r²SCAN gives an O atom (bonded to 4 In; 2.91 Å from the defect) at an O vacancy holding one H (charge +1; as H on metal; the missing O was bonded to 3 In; nearest metals In at 1.9 Å, In at 2.0 Å, In at 2.1 Å, In at 3.6 Å and In at 3.7 Å) in amorphous In-Zn oxide (In:Zn = 5:1) (remark: not checked against measurements; a learned potential made the glass; without the cell's charged background, about 0.2 eV higher per unit of positive charge; with the core hole its sign may differ) an initial-state contribution to the O 1s binding energy shift from the average over O atoms in the defect-free film of -0.20 eV and a change in the atom's initial-state O 1s binding energy on introducing the defect of 0.11 eV. r²SCAN predicts that an O atom (bonded to 3 In and 1 Ga; 2.96 Å from the defect) at an O vacancy holding one H (charge +1; as H on metal; the missing O was bonded to 4 In; nearest metals In at 2.0 Å, In at 2.2 Å, In at 2.4 Å, In at 2.6 Å and In at 3.3 Å) in a-InGaO (In:Ga = 3:1) (remark: not checked against measurements; a learned potential made the glass; without the cell's charged background, about 0.2 eV higher per unit of positive charge; with the core hole its sign may differ) has an initial-state contribution to the O 1s binding energy shift from the average over O atoms in the defect-free film of 0.16 eV and a change in the atom's initial-state O 1s binding energy on introducing the defect of 0.14 eV. r²SCAN predicts that an O atom (bonded to 1 In, 2 Ga and 1 Zn; 3.41 Å from the defect) at interstitial H (charge +1; as a hydroxyl; nearest metals Zn at 2.5 Å, In at 2.7 Å, Zn at 2.7 Å, In at 2.8 Å and Ga at 3.1 Å) in amorphous InGaZnO_x (In/Ga/Zn molar ratio 2/3/1) (remark: not checked against measurements; a learned potential made the glass; includes a lasting rearrangement of the glass; without the cell's charged background, about 0.2 eV higher per unit of positive charge; with the core hole its sign may differ) has an initial-state contribution to the O 1s binding energy shift from the average over O atoms in the defect-free film of -0.55 eV and a change in the atom's initial-state O 1s binding energy on introducing the defect of 0.08 eV. r²SCAN gives an O atom (bonded to 2 Ga and 1 Zn; to 1 In, 2 Ga and 1 Zn without the defect; 3.15 Å from the defect) at an O vacancy holding one H (charge -1; as H on metal; the missing O was bonded to 2 In and 2 Ga; nearest metals Ga at 1.6 Å, In at 2.1 Å, Ga at 2.2 Å, In at 2.8 Å and Zn at 3.4 Å) in amorphous InGaZnO_x (In/Ga/Zn molar ratio 3/2/1) (remark: not checked against measurements; a learned potential made the glass; it may ionize in a larger cell; metals trap two of the electrons, and in HSE06 such forms are almost never as stable as charge +1; without the cell's charged background, about 0.2 eV higher per unit of positive charge; with the core hole its sign may differ) an initial-state contribution to the O 1s binding energy shift from the average over O atoms in the defect-free film of 0.34 eV and a change in the atom's initial-state O 1s binding energy on introducing the defect of -0.09 eV. r²SCAN gives an O atom (bonded to 3 In; 3.00 Å from the defect) at an O vacancy (charge +2; the missing O was bonded to 2 In and 1 Zn; nearest metals Zn at 2.1 Å, In at 2.4 Å, In at 2.8 Å, Zn at 3.1 Å and Zn at 3.1 Å) in amorphous InGaZnO_x (In/Ga/Zn molar ratio 2/1/3) (remark: not checked against measurements; a learned potential made the glass; includes a lasting rearrangement of the glass; without the cell's charged background, about 0.2 eV higher per unit of positive charge; with the core hole its sign may differ) an initial-state contribution to the O 1s binding energy shift from the average over O atoms in the defect-free film of 0.03 eV and a change in the atom's initial-state O 1s binding energy on introducing the defect of 0.07 eV. r²SCAN predicts that an O atom (bonded to 1 In and 2 Ga; 3.70 Å from the defect) at interstitial H (charge -1; as H on metal; nearest metals Ga at 1.7 Å, Ga at 1.8 Å, Ga at 2.7 Å, Ga at 2.9 Å and Zn at 3.2 Å) in amorphous InGaZnO_x (In/Ga/Zn molar ratio 1/4/1) (remark: not checked against measurements; a learned potential made the glass; usually not the lowest form at this charge; without the cell's charged background, about 0.2 eV higher per unit of positive charge; with the core hole its sign may differ) has an initial-state contribution to the O 1s binding energy shift from the average over O atoms in the defect-free film of -0.01 eV and a change in the atom's initial-state O 1s binding energy on introducing the defect of -0.09 eV. r²SCAN gives an O atom (bonded to 4 In; 3.70 Å from the defect) at an O vacancy (charge 0; the missing O was bonded to 2 In and 1 Ga; nearest metals Ga at 1.5 Å, In at 1.8 Å, In at 2.3 Å, Ga at 3.4 Å and Ga at 3.4 Å) in a-InGaO (In:Ga = 1:2) (remark: not checked against measurements; a learned potential made the glass; with the core hole its sign may differ) an initial-state contribution to the O 1s binding energy shift from the average over O atoms in the defect-free film of 0.11 eV and a change in the atom's initial-state O 1s binding energy on introducing the defect of -0.25 eV. r²SCAN gives an O atom (bonded to 1 In, 1 Ga and 1 Zn; 3.33 Å from the defect) at an O vacancy (charge 0; the missing O was bonded to 1 In and 2 Ga; nearest metals Ga at 1.5 Å, Ga at 1.8 Å, In at 2.9 Å, In at 2.9 Å and Zn at 3.2 Å) in amorphous In-Ga-Zn oxide (In:Ga:Zn = 1:2:1) (remark: not checked against measurements; a learned potential made the glass; with the core hole its sign may differ) an initial-state contribution to the O 1s binding energy shift from the average over O atoms in the defect-free film of -0.19 eV and a change in the atom's initial-state O 1s binding energy on introducing the defect of -0.28 eV.